First-principles data

Task: estimate the rVV10 result for In2Ga2S3Te (Cm).
Answer: hole mass (harmonic mean over directions) 0.240 m_e, shear modulus (Hill average) 16.10 GPa, Young's modulus (Hill average) 41.03 GPa, highest zone-centre vibration of the computed cell 304.1 cm⁻¹ and Poisson's ratio (Hill average) 0.275

Task: estimate the optPBE-vdW result for InAl3PSb3 (R3m).
Answer: volume 30 Å³ per atom

Q: What does r²SCAN give for CoPt8 (I4/mmm) (ε_biax = -0.75% in the (001) plane) (remark: without LO-TO splitting)?
A: The highest zone-center phonon frequency is 192 cm⁻¹.

Q: What does r²SCAN give for Cu2MnSiSe4 (I-42m) (on the lattice of Cu2CdSiSe4) (remark: without LO-TO splitting)?
A: The highest zone-center phonon frequency is 385 cm⁻¹.

Q: What does r²SCAN+SOC give for Zr2GaP (R-3m)?
A: The formation energy is -1.1 eV per atom.

Task: estimate the vdW-DF2 result for CsKLi2Te2 (P4mm).
Answer: calculated band gap 1.8 eV

Q: What does Tersoff (force field) give for SiGe3 (R3m) (ε_biax = -1.5% in the (0001) plane)?
A: The energy relative to the unstrained cell is 6.109 meV/atom and the mean in-plane stress, positive in tension is -3.037 GPa.

Q: What does MACE-MPA-0 (machine-learned potential) give for Na4Se3S (P3m1) (remark: without LO-TO splitting)?
A: The highest zone-center phonon frequency is 348 cm⁻¹.

Task: estimate the GGA-PBEsol result for β-MoB.
Answer: density of states within about 0.2 eV of the Fermi level 0.444 states/eV per atom and mean Fermi velocity 5.877 10⁵ m/s

Q: What does HSE give for Ta2VMo2 (R-3m)?
A: The elastic constant C33 is 286.9 GPa, the elastic constant C44 is 102.3 GPa, the Poisson's ratio (Hill average) is 0.356, the longitudinal speed of sound in a polycrystal is 5.118 km/s, the transverse speed of sound in a polycrystal is 2.423 km/s and the elastic Debye temperature is 322.8 K.

Task: estimate the r²SCAN result for Ba2LuZrO6 (C2/m).
Answer: volume 15 Å³ per atom

Measurements on ZrS (NaCl type, Fm-3m) find a band gap of 0 eV (a metal, no gap).
Q: What does GGA-PBEsol give for ZrS (P-62m)?
A: The calculated band gap is 0.0 eV.

Task: estimate the GGA-PBEsol result for IrIn6 (P4/mmm) (ε_biax = -3% in the (001) plane).
Answer: volume 23 Å³ per atom

Task: estimate the r²SCAN+rVV10 result for Ga2Se2Te (R-3m) (ε_biax = +0.5% in the (0001) plane) (remark: without LO-TO splitting).
Answer: highest zone-center phonon frequency 234 cm⁻¹

Q: What does SevenNet-0 (machine-learned potential) give for SnGe6Si (I-4) (ε_biax = +3% in the (001) plane) (remark: without LO-TO splitting)?
A: The highest zone-center phonon frequency is 292 cm⁻¹.

Task: estimate the PBEsol+U result for Zr2N2O (I4/mmm).
Answer: volume 18 Å³ per atom

Task: estimate the GGA-PBEsol result for CuGa2AsS2 (I-4m2).
Answer: formation energy -0.5 eV per atom

Task: estimate the SevenNet-0 (machine-learned potential) result for ZnRhF6 (R-3) (+2.4% biaxial strain in the (0001) plane, other dimensions held) (remark: without LO-TO splitting).
Answer: highest zone-center phonon frequency 586 cm⁻¹

Task: estimate the r²SCAN result for LaCuO3 (R-3c) (ε_biax = -1.5% in the (10-10) plane) (remark: without LO-TO splitting).
Answer: highest zone-center phonon frequency 615 cm⁻¹

Task: estimate the r²SCAN+rVV10 result for WPt (Amm2) (remark: doubtful: it includes the strain energy of another functional's geometry).
Answer: formation energy -0.2 eV per atom

Experimentally, FeGe2 (I4/mcm) at ambient pressure has an ordered moment of 1 μB (for Fe, 4.2 K, approximate).
Q: What does GGA-PBEsol give for FeGe2 (I4/mcm) (pressurized to 9 GPa)?
A: The density of states within about 0.2 eV of the Fermi level is 0.496 states/eV per atom, the spin polarisation near the Fermi level is -32.59 % and the largest spin moment on one atom is 1.058 μB.

Q: What does PBEsol+D3 give for CaMgBiBr (R-3m) (remark: doubtful: it relaxed to a cell whose proportions differ from the given one's by over 8%)?
A: The calculated band gap is 1.4 eV.

Q: What does HSE give for InCdF3 (Pm-3m)?
A: The calculated band gap is 4.2 eV.

Q: What does r²SCAN give for Cu3In2ScO6 (C2/m) (on the lattice of Cu3In2AlO6)?
A: The mean distance to the nearest neighbour is 1.873 Å and the mean distance from the Sc site to its 6 nearest neighbours is 2.076 Å.